First-principles data

formula  case  method  remark  relaxed depth of the remaining Ar relative to the host's highest atom, positive below [Å]  distance from the Ar that stays to the nearest O atom (after relaxing) [Å]  post-relaxation number of broken bonds between the remaining slab atoms  number of bonds formed in the slab between the remaining atoms after relaxation
α-cristobalite SiO2(101) with 4.9 single silanols per nm²  one impact of a neutral 25 eV Ar atom, incident along the normal, on a line that passes 0.60 Å from H 0.1 Å above the top and 1.31 Å from O 0.3 Å below the top, slab at 0 K  r²SCAN molecular dynamics  not checked against measurements; one trajectory, not a mean  3.3  2.59  0.00  0.00